With sX-LDA, we obtain for a B substitutional on Al (site 1 of 2) in Al3 Ga2 In2 Sb7 (space group #44) (1 in 6) a calculated widest gap near the Fermi level of 0.502 eV and a calculated gap between filled and empty levels of 0.502 eV. With r2SCAN, we obtain for a Mg substitutional on Ca in Ca2 Ir1 Pd3 Sn4 (space group #115) (1 in 8) a density of states within about 0.4 eV of the Fermi level of 0.421 states/eV per atom. Calculations on Au2 Ba1 Sn2 (space group #129) with vdW-DF3-opt2 yield a calculated band gap of 0.0 eV. Calculations on Ir1 Pd3 (space group #139) with HSE06 yield a density of states within about 0.2 eV of the Fermi level of 0.910 states/eV per atom and a mean Fermi velocity of 3.833 10⁵ m/s. Calculations on the (010) surface of NiCu2Sn4 (space group C2/m) (6.2 Å film) with r2SCAN yield a work function of 4.5 eV. With r2SCAN+D3(BJ)-ATM, we obtain for S4 Se2 Sn2 Ta1 (space group #12) (remark: doubtful: it includes the strain energy of another functional's geometry) an energy of formation of -0.7 eV/atom. With HSE12s, we obtain for a (010)-oriented surface of Al5 As2 P2 Sb1 (space group #8) (6.0 Å film) an electron affinity of 5.0 eV. Calculations on the (110) surface of tetragonal GeP (space group I4mm) (12.5 Å film) with r2SCAN yield a mean distance to the nearest neighbour of 2.380 Å, a distance between the film's outermost nuclei of 10.04 Å and a shortest distance between two atoms of 2.365 Å. Calculations on a (110)-oriented surface of Ag1 Au2 Cu1 Sn2 (space group #67) (8.0 Å film) with PBEsol yield a density of states within about 0.2 eV of the Fermi level of 0.379 states/eV per atom. Calculations on a neutral Sr-on-Ba antisite defect in Al4 Ba1 Sr1 (space group #216) (24-atom cell, from the pure elements) with PBEsol yield a defect formation energy of -0.2 eV. Calculations on a neutral Ni-on-Ru antisite defect in Al6 Co3 Ni1 Ru2 (space group #47) (24-atom cell) with HISS yield a density of states within about 0.4 eV of the Fermi level of 0.171 states/eV per atom. Calculations on a (110)-oriented surface of Al2 Bi1 Sb1 (space group #122) (17.7 Å film) with sX-LDA (remark: doubtful: it includes the strain energy of another functional's geometry) yield a surface energy of 0.6 J/m2. With SevenNet-0 (machine-learned potential), we obtain for a (100)-oriented surface of Br4 Ca1 Tl2 (space group #12) (6.1 Å film) a surface energy of 0.1 J/m2. Calculations on a neutral Zn vacancy (6-fold site) in Sr3Zn8Ga3 (space group P-1) (28-atom cell) with r2SCAN yield a density of states within about 0.4 eV of the Fermi level of 0.405 states/eV per atom. With r2SCAN, we obtain for a neutral Cs vacancy in Cs1 Gd1 S2 (space group #166) (28-atom cell) a calculated widest gap near the Fermi level of 2.433 eV and a calculated gap between filled and empty levels of 0.000 eV. With PBEsol, we obtain for a neutral Hf vacancy (17-fold site) in Hf3Cu6Ga5 (space group C2/m) (28-atom cell) a density of states within about 0.4 eV of the Fermi level of 0.450 states/eV per atom. With HSE06, we obtain for a Sb substitutional on Te in Se2 Te1 Y2 (space group #71) (1 in 7) a calculated widest gap near the Fermi level of 1.253 eV, a calculated gap between filled and empty levels of 1.253 eV, a net spin moment of the cell of 1 μB and a largest spin moment on one atom of 0.502 μB. Calculations on an O substitutional on N (site 2 of 3) in C2 N5 Ti7 (space group #166) (6.67% O) with r2SCAN yield a density of states within about 0.4 eV of the Fermi level of 0.339 states/eV per atom. Calculations on a (0001)-oriented surface of Mo4 V1 (space group #166) (4.5 Å film) with mBEEF yield a density of states within about 0.2 eV of the Fermi level of 1.229 states/eV per atom. With r2SCAN, we obtain for Ag5 Al3 (space group #160) a calculated band gap of 0.0 eV. With rVV10, we obtain for a Cu substitutional on Mn in Ag2 I4 Mn1 (space group #111) (1 in 4) (remark: doubtful) a net spin moment of the cell of 14 μB. Calculations on a (11-20)-oriented surface of Ga1 Mg3 (space group #187) (4.8 Å film) with r2SCAN yield a density of states within about 0.2 eV of the Fermi level of 0.379 states/eV per atom. With TASK, we obtain for a neutral Co-on-Nb antisite in TaNbCo4 (space group P-6m2) (36-atom cell) a density of states within about 0.4 eV of the Fermi level of 1.038 states/eV per atom, a spin polarisation near the Fermi level of -34.66 %, a net spin moment of the cell of 48 μB and a largest spin moment on one atom of 1.843 μB. With HISS, we obtain for the (10-10) surface of Zr3PdAu2Zn3 (space group P-62m) (6.4 Å film) a density of states within about 0.2 eV of the Fermi level of 0.689 states/eV per atom. Calculations on a (100) thin film of O2 Sr1 (about 10 Å thick) with rMS-RPBEl yield an ionization energy of 3.9 eV. With PBEsol+SOC, we obtain for a (001)-oriented surface of Cr1 Hf1 P1 (space group #62) (11.2 Å film) a calculated band gap of 0.0 eV. Calculations on Fe4 W1 Zn1 (space group #216) with PBEsol+DMFT yield a largest lasting moment of a d shell in the paramagnet of 0.926 μB and a largest instantaneous moment of a d shell of 1.983 μB. Calculations on the (010) surface of Ba2SrAg (space group Pnma) (16.6 Å film) with HSEsol (remark: doubtful: it includes the strain energy of another functional's geometry) yield a surface energy of 0.4 J/m2. Calculations on a (11-20)-oriented surface of Au2 Ca2 P1 Sb1 (space group #156) (4.4 Å film) with r2SCAN yield a calculated band gap of 0.8 eV. Calculations on Al4 Cu2 Ir2 Ru1 (space group #5) with BEEF-vdW yield a density of states within about 0.4 eV of the Fermi level of 0.658 states/eV per atom. With HSE06, we obtain for a (11-20)-oriented surface of K6 O2 Se1 (space group #162) (3.4 Å film) a calculated band gap of 1.6 eV. With optB86b-vdW, we obtain for a Bi substitutional on Sn in Sn1 Te3 (space group #123) (1 in 8) a density of states within about 0.4 eV of the Fermi level of 0.472 states/eV per atom.